DFT results

tetragonal carbon dioxide (P42/mnm), relaxed from P41212 / rVV10 / total energy with respect to the P42/mnm structure 0.00 meV/atom
cubic carbon diselenide (Pa-3) / SG4 (remark: doubtful: it includes the strain energy of another functional's geometry) / total energy with respect to the P42/mnm structure -9.75 meV/atom